{"formula": "Pb₂ZrTiO₆", "sg": "No. 160", "case": "Co incorporated on the Zr sublattice (Co_Zr), at the chemical-potential limit giving the lowest formation energy, Δμ(Co) = -1.77 eV, Δμ(Zr) = -9.04 eV (elemental references)", "xc": "r2SCAN with HSE06 band edges", "remark": "not checked against measurements", "formation energy with Fermi level at valence band top (charge -3) [eV]": 6.87, "formation energy with Fermi level in mid gap [eV]": -0.13}
{"formula": "amorphous Ga-Zn-O with Ga:Zn = 5:1", "case": "O atom (bonded to 3 Ga at 1.84 to 2.06 Å), quenched sample no. 3, free of defects", "xc": "DFT (r2SCAN)", "remark": "such values missed their lab check; a learned potential made the glass", "quadrupole coupling C_Q of ¹⁷O [MHz]": 4.99, "field-gradient asymmetry η": 0.62}
{"formula": "Sn(NMe2)4 adsorbed on Ge(100)-(2×1), with one OH and one H on each dimer, and every OH on the same side of the row", "case": "coverage 0.78 per nm², reacted: SnC8H25N4O (with OH from the surface, on Ge)", "xc": "r2SCAN+rVV10", "remark": "not checked against measurements; other products may be lower", "reactive adsorption energy from the gas (negative if exothermic) [eV]": -1.42}
{"formula": "1,3-C6H8 on CH₂CHCH₂-precovered Mo(110) (2.7 nm⁻²)", "case": "1.12 nm² cell, chd: 1,3-cyclohexadiene", "xc": "optB88-vdW//rev-vdW-DF2", "remark": "the same calculation in rev-vdW-DF2 missed its lab check on clean surfaces", "adsorption energy (negative if bound) [eV]": -1.79, "change in adsorption energy from the clean surface (positive if weaker) [eV]": 0.66}